Calculated properties

r²SCAN on HSE06 geometries predicts that the (N(P)–Vac(P)) defect complex in cubic InP [F-43m, #216] (charge 0, spin 1/2, about C1 symmetry, nucleus: In with 1 N at 2.23 Å and 3 P at 2.58 to 2.59 Å, 3.72 Å from the atom with the most spin) (remark: this charge is never the stable one) has a spin-up minus spin-down electron count in the atom's Voronoi cell of 0.017 electrons.

rev-vdW-DF2 predicts that SiHCl3 on Si-terminated CoSi2(111) with 1.8 preadsorbed PF3 per nm² (1.12 nm² cell) has a r(Cl–Si) within the adsorbate of 2.05 Å and a r(Si–H) within the adsorbate of 1.48 Å.

r²SCAN with a full core hole gives an O atom (neighbours Zn at 2.06 Å (which has 3 O), In at 2.12 Å (5 O), In at 2.17 Å (5 O), In at 2.33 Å (6 O); 2.72 Å from the defect) at an O vacancy (charge 0; the missing O was bonded to 1 In and 3 Zn; nearest metals Zn at 1.6 Å, Zn at 1.8 Å, Zn at 1.8 Å, In at 2.6 Å and Zn at 3.1 Å) in a-InZnO (In:Zn = 1:3) (remark: such values missed their lab check; a learned potential made the glass) an O K-edge NEXAFS onset shift referenced to the same atom without the defect of -0.39 eV and a defect-induced shift of the same atom's O K-edge absorption centroid of 0.02 eV.

harmonic transition-state theory on r²SCAN+rVV10//rev-vdW-DF2 gives *SiH(CH3)3 → *Si(CH3)3 + *H on CH3*-precovered Mo(110), 7.1 CH3* nm⁻² (1.12 nm² cell) (remark: the same calculation in rev-vdW-DF2 missed its lab check on clean surfaces' barriers; any barrier to entering the layer is left out; may be too fast, as any rise to the separated fragments isn't counted) a log10 of the probability of reaction per impinging gas molecule at 300 °C, provided the layer does not block it of -4.9.

rev-vdW-DF2 gives HCOOH(ads) → COOH(ads) + H(ads) on the Ir(100) surface (remark: this method missed its lab check) a transition-state energy relative to the adsorbed reactant of 0.38 eV and an E_a,app (from the gas-phase reactant) of -0.47 eV.

BEEF-vdW on rev-vdW-DF2 geometries predicts that an ordered monolayer of the sulfonic acid C4H10O3S (R-SO3H → RSO3* + H*, R = butyl, H* on a surface anion) on clean GaN(10-10) surface (4.06 molecules per nm², 2 per cell) (remark: this kind of calculation missed its lab check; such changes were mostly too negative) has a work function shift ΔΦ on coating (vacuum-level step, excluding band bending) of -0.45 eV.

DD-r²SCAN predicts that the (Ge(C)–Mg(C)) defect complex in cubic diamond (C) (net spin 0 μB at charge 0 and 1 μB at charge -1) (remark: it has rearranged away from the named sites; such values missed their lab check) has a vertical emission energy for recombination of a conduction band electron with the defect in charge state 0 of 0.37 eV, a vertical optical transition energy for electron ionization at q = -1 of 2.53 eV, a vertical emission energy for radiative hole capture at charge state -1 of 3.06 eV and a vertical absorption energy for exciting a valence band electron to the defect at charge 0 of 5.21 eV.

ωB97M(2) with measured sublimation enthalpies and rev-vdW-DF2's formation energy of the solid gives the reaction 3 Al(CH3CH(CH2)CH3)3(g) + Ni(EtCp)2(g) → NiAl3(s) + 2 cyclo[C(CHCH3)CHCHCHCH](g) + 9 CH3C(CH2)CH3(g) + 11/2 H2(g) (remark: the same calculation in ωB97M-V missed its lab check) an enthalpy of reaction at 298 K of 6.99 eV.

r2SCAN predicts that an O atom (bonded to 3 In and 1 Ga; 2.65 Å from the defect) at an O vacancy with one H 3.2 Å away (charge -1; as H on metal; the missing O was bonded to 3 In and 1 Ga; the metals nearest to the vacant site are Ga at 1.7 Å, In at 1.8 Å, In at 2.5 Å, Ga at 3.6 Å and Ga at 3.7 Å) in a-InGaO (In:Ga = 1:1) (remark: not checked against measurements; a learned potential made the glass; metals trap two of the electrons, and in HSE06 such forms are almost never as stable as charge +1; without the cell's charged background, about 0.2 eV higher per unit of positive charge; with the core hole its sign may differ) has an initial-state O 1s binding energy relative to the average for oxygen in the defect-free film of -0.01 eV and a change in the atom's initial-state O 1s binding energy on introducing the defect of -0.06 eV.

r²SCAN ΔSCF on r²SCAN+rVV10 geometries gives an O atom (in C12H14O3Y; bonded to 2 O) of the adsorbed product of the step O-Y(MeCp)2* + O3 → O-Y(MeCp)(MeCpO3)* (earlier: Y(MeCp)3 binds at O-H and loses MeCp as MeCpH) on hydroxylated α-cristobalite SiO2(101) (single silanols, 4.9 OH/nm²) (coverage 0.61 per nm²) (remark: not checked against measurements; the product may have lower forms) an initial-state part of the O 1s shift (relative to O bonded to 2 O in gaseous O3) of -4.94 eV.

TASK on r²SCAN geometries gives AlSb (F-43m) with Si on 1.56% of the Sb sites (2.7×10²⁰ cm⁻³) (periodic array of neutral dopants, at the undoped r2SCAN+rVV10 lattice, no spin-orbit coupling) (remark: the same calculation in HSE06 missed its lab check) an optical effective mass m*_opt (undoped host, rigid bands, same hole concentration) of 0.394 m_0 and an unscreened plasma frequency ħω_p (rigid-band model of the undoped host, same hole density) of 0.967 eV.

r²SCAN+rVV10 in VASP gives In(CH3)3/Ru(10-10) (clean surface) (coverage 1.09 per nm², reacted: split into InCH3 (on Ru) and 2 × CH3 (on Ru), 2 In-C bonds opened) (remark: this method missed its lab check) a reactive adsorption energy relative to the gas-phase molecule (negative = exothermic) of -4.75 eV.

r2SCAN predicts that an O atom (bonded to 2 In and 1 Ga; 3.67 Å from the defect) at interstitial H (charge +1; as a hydroxyl; nearest metals Zn at 2.4 Å, In at 2.7 Å, In at 2.8 Å, Zn at 2.9 Å and Ga at 3.2 Å) in amorphous In-Ga-Zn-O (In:Ga:Zn = 1:4:1) (remark: not checked against measurements; a learned potential made the glass; without the cell's charged background, about 0.2 eV higher per unit of positive charge; with the core hole its sign may differ) has an initial-state O 1s binding energy relative to the average for oxygen in the defect-free film of -0.48 eV and a change in the atom's initial-state O 1s binding energy on introducing the defect of 0.11 eV.

r2SCAN gives the (Si(As)–H(i)) defect complex in cubic BAs [F-43m, #216] (charge 0, Cs symmetry, atom: the defect's Si, with 1 H and 3 B as neighbours) a maximum eigenvalue of the atom's 3×3 on-site Hessian block (all other atoms frozen) of 22.5 eV/Å², an on-site force constant along the intermediate principal axis (all other atoms fixed) of 22.3 eV/Å² and a smallest eigenvalue of the on-site force-constant matrix with all other atoms held fixed of 15.0 eV/Å².

LAK on r²SCAN geometries gives an O atom (bonded to 3 In; 3.13 Å from the defect) at an O vacancy with one H 3.1 Å away (charge -1; as H on metal; the missing O was bonded to 3 In; the metals nearest to the vacant site are In at 1.5 Å, In at 2.1 Å, In at 2.4 Å, Zn at 2.4 Å and In at 3.6 Å) in a-InZnO (In:Zn = 2:1) (remark: such values missed their lab check; a learned potential made the glass; it may ionize in a larger cell; metals trap two of the electrons, and in HSE06 such forms are almost never as stable as charge +1; includes a lasting rearrangement of the glass) a ¹⁷O NMR quadrupolar coupling parameter C_Q of -4.58 MHz.

r²SCAN+rVV10 predicts that a C atom (in C4H10Al; bonded to 2 H, C and Al; one of 2 alike) of reacted AlEt3 (split into C4H10AlF (with F from the slab, on F) and C2H5 (on Si)) on F-terminated Si(100)-(2×1) (one F per dimer atom) (coverage 0.85 per nm²) (remark: other products may be lower) has a r(C-H) of 1.10 Å, a C-C bond distance of 1.54 Å, a r(C-Al) of 1.94 Å and a perpendicular height above the outermost heavy atom of the adsorbate-free substrate of 1.1 Å.

ωB97M-V//r²SCAN+rVV10 predicts that hexafluorobutadiene adsorbed on bare MgO(100) (coverage 0.71 per nm², intact) (remark: not checked against measurements; at best metastable, as a reacted form is lower in r2SCAN+rVV10) has a binding energy to the surface (negative if bound) of -1.14 eV.

transition-state theory with Eckart tunneling on CCSD(T)//ωB97X-D3(BJ) gives the oxidative addition reaction Pt(CH3)2 + HF → PtH(CH3)2F in the gas phase (remark: the same calculation in ωB97M-V missed its lab check on rates; may be far slower at low pressure; its basis overbinds saddles with such heavy atoms, so the barrier is probably too low) a common logarithm of the high-pressure limiting rate coefficient in cm³ molecule⁻¹ s⁻¹ at 100 °C of -20.6, a common logarithm of the high-pressure limiting rate coefficient in cm³ molecule⁻¹ s⁻¹ at 200 °C of -18.9, a common logarithm of the high-pressure limiting rate coefficient in cm³ molecule⁻¹ s⁻¹ at 300 °C of -17.8 and a common logarithm of the high-pressure limiting rate coefficient in cm³ molecule⁻¹ s⁻¹ at 400 °C of -17.0.

PBEsol on r²SCAN+rVV10 geometries gives a free-standing (001) film of 6 cation layers cut from antipolar orthorhombic (Pbca) ZrO2 (indexed on a 10.1 × 5.3 × 5.1 Å cell, with 2 H2O taken up on each face per 53 Å² cell) (remark: the same calculation in r2SCAN+rVV10 missed its lab check; the bare film is only metastable) a reaction energy per H2O taken up by the bare film (negative if exothermic) of -2.052 eV.

HSE06 on r²SCAN geometries gives an O atom (bonded to 4 In; 2.96 Å from the defect) at an O vacancy (charge +2; the missing O was bonded to 3 In and 1 Ga; nearest metals In at 2.2 Å, Ga at 2.2 Å, In at 2.3 Å, In at 2.5 Å and In at 3.3 Å) in amorphous In-Ga oxide (In:Ga = 3:1) (remark: such values missed their lab check; a learned potential made the glass; the structure isn't a minimum in HSE06) a ¹⁷O NMR quadrupolar coupling parameter C_Q of 3.10 MHz.

HSE06 predicts that a Mo(Cd) center in zincblende CdTe (net spin 2 μB at charge +2 and 3 μB at charge +1) has a ΔQ in the one-dimensional configuration coordinate diagram (+2/+1) of 6.35 amu^½ Å and a largest shift in atomic position between the relaxed +2 and +1 charge states of 0.24 Å.

HSE06 predicts that interstitial C near the interface of Al2O3 on 4H-SiC(0001) (4.0 Å into the amorphous Al2O3 from interface 2, the C face, (000-1), of 4H-SiC against Al2O3, bonded to 1 Al + 2 O at charge +2, bonded to 5 Al at charge -4) (remark: one site in one model; the glass itself may hold the carrier; includes a wider rearrangement of the stack; its depth differs with its charge; this method missed its lab check) has a defect level (0/-3) above E_V of 4H-SiC of 2.45 eV, a depth of the 0/-3 charge transition level below the conduction band edge of 4H-SiC of 0.68 eV, a 0/-3 trap level above the valence band edge of amorphous Al2O3 of 4.53 eV and a depth of the (0/-3) defect level below the conduction band edge of amorphous Al2O3 of 0.91 eV.

r²SCAN molecular dynamics gives a primary O recoil in HfO2 (monoclinic baddeleyite structure, axes a < b < c, β = 99°, bonded to 3 Hf, 192-atom cell at 0 K, kicked about 3° off [100], 34° from pointing at a bonded neighbour, on a line that passes 1.1 Å from the O atom 2.8 Å ahead) (remark: not checked against measurements) an excess energy of the relaxed damaged cell over the undamaged cell following a recoil of 27.1 eV of 4.92 eV and an excess energy of the relaxed damaged cell over the undamaged cell following a recoil of 29.7 eV of 4.92 eV.

rev-vdW-DF2 predicts that the splitting of surface-bound Si2H6 into adsorbed SiH3SiH2 and one hydrogen adatom on the silicon-terminated (111) face of NiSi2 precovered with 9.5 chlorine atoms per square nanometer (1.15 nm² cell) (remark: the surface itself rearranges; the layer rearranges into a higher form than its reference, and a lower one may exist) has a stretched Si-H bond length in the TS geometry (bond breaking) of 1.98 Å, a ν_imag of the transition state (magnitude, slab frozen) of 948 cm-1, a Q_ads^TS (Bader, net) of -0.12 e and a zero-point vibrational energy correction to the forward reaction barrier of -0.06 eV.